Formula; Space group; System; Method; Remark; Result
Al2CuNi(110); Fm-3m; 10.3 Å film; r2SCAN+rVV10; doubtful; electronic density of states near the Fermi level (within about 0.2 eV) 0.329 states/eV per atom
MoVN2(11-20); P-6m2; 8.4 Å film; r2SCAN+D3(BJ)-ATM; -; electronic density of states near the Fermi level (within about 0.2 eV) 0.415 states/eV per atom
GaPd2Sc2(100); Immm; 8.5 Å film; r2SCAN+SOC; -; electronic density of states near the Fermi level (within about 0.2 eV) 0.676 states/eV per atom
CuWTa2(110); P4/mmm; 6.9 Å film; DFT-r2SCAN; -; electronic density of states near the Fermi level (within about 0.2 eV) 0.785 states/eV per atom
AlAu8(101); I4/mmm; 3.6 Å film; DFT-r2SCAN; doubtful; electronic density of states near the Fermi level (within about 0.2 eV) 0.374 states/eV per atom
LaNiGe3; I4mm; (100) surface, 4.4 Å film; HISS; -; electronic density of states near the Fermi level (within about 0.2 eV) 0.343 states/eV per atom
CuZr4Mg; P4/mmm; -; DFT-HSE06; -; electronic density of states near the Fermi level (within about 0.2 eV) 0.579 states/eV per atom
Al3Ir2Ca2(100); C2/m; 9.4 Å film; DFT-PBEsol; -; electronic density of states near the Fermi level (within about 0.2 eV) 0.555 states/eV per atom
YSc8; I4/mmm; -; DFT (LDA); -; electronic density of states near the Fermi level (within about 0.2 eV) 1.988 states/eV per atom
Pt3Ag2; I4/mmm; (001) surface, 10.1 Å film; DFT-HSE06; -; electronic density of states near the Fermi level (within about 0.2 eV) 0.861 states/eV per atom
B19 PtV(001); -; 14.2 Å film; DFT-r2SCAN; -; electronic density of states near the Fermi level (within about 0.2 eV) 1.127 states/eV per atom
Pd7Ag2; P-31m; -; DFT-PBEsol; -; "electronic density of states near the Fermi level (within about 0.2 eV) 1.379 states/eV per atom; isotropic shear modulus μ (Hill approximation) 55.69 GPa; E_VRH 151.7 GPa; second-order elastic constant C11 281.5 GPa; second-order elastic constant C12 143.9 GPa; second-order elastic constant C13 126.0 GPa"